Formula  System  Functional  Remark  Adsorption energy for molecular (undissociated) adsorption, negative if favourable [eV]
methylated a-SiO2 slab modeling SiOCH, bearing 2.8 Si-CH3 groups and 1.4 OH groups per nm²  1-hexene adsorbed, 1.45 nm² cell  rev-vdW-DF2//r2SCAN+rVV10  not checked against measurements; one patch of a glass that a learned potential made; the slab may have a lower form  -0.63